Simulation summary

[RPBE//rev-vdW-DF2] reaction Rh(cod)(Cp)* → Rh(Cp)* + cod* on Rh(111) precovered with 7.6 O per nm², 1.57 nm² cell, cod: 1,5-cyclooctadiene (remark: the layer has a lower arrangement that the search missed; the saddle has no imaginary mode on a rigid slab; the search may have missed a lower arrangement of the layer; DFT didn't follow the whole path; the clean surface's value is doubtful): transition-state energy relative to that on the clean surface, both referenced to the gas phase = 0.42 eV
[RPBE//rev-vdW-DF2] reaction Ir(EtCp)(cod)* → Ir(cyclo[C(CHCH3)CHCHCHCH])(cod)* + H* on Ir(111) precovered with 3.7 CO per nm², 1.61 nm² cell, cod: 1,5-cyclooctadiene (remark: it binds differently on the clean surface): transition-state energy relative to that on the clean surface, both referenced to the gas phase = 0.09 eV
[optB88-vdW//rev-vdW-DF2] the reaction Ru(tmm)(CO)3* → Ru(tmm)(CO)2* + CO* on Ru(10-15) precovered with 8.9 O per nm², 1.69 nm² cell, tmm: trimethylenemethane (remark: the same calculation in rev-vdW-DF2 missed its lab check on clean surfaces' barriers; the layer has a lower arrangement that the search missed; the barrier may be far too high, as the path may not begin at the reactant's lowest pose; the layer rearranges into a higher form than its reference, and a lower one may exist; the search may have missed a lower arrangement of the layer; the clean surface's value is doubtful): transition-state energy relative to that on the clean surface, both referenced to the gas phase = 2.14 eV
[rev-vdW-DF2] reaction Cu(P(CH3)3)(acac)* → Cu(acac)* + P(CH3)3* on Al-terminated θ-CuAl2(001) precovered with 15.9 Al per nm², 1.83 nm² cell, acac: acetylacetonate (remark: this method missed its lab check on clean surfaces' barriers; the clean surface was searched harder than the layer; it binds differently on the clean surface; the clean surface's value is doubtful): transition-state energy relative to that on the clean surface, both referenced to the gas phase = 0.63 eV
[optB88-vdW//rev-vdW-DF2] CH3CH(CH3)OH* → CH3CH(CH3)O* + H* on Mo(110) already carrying 4.5 × 10¹⁴ N(CH3)2/cm², in-plane cell area 1.12 nm² (remark: the same calculation in rev-vdW-DF2 missed its lab check on clean surfaces' barriers; the layer rearranges into a higher form than its reference, and a lower one may exist; it binds differently on the clean surface): transition-state energy relative to that on the clean surface, both referenced to the gas phase = 0.76 eV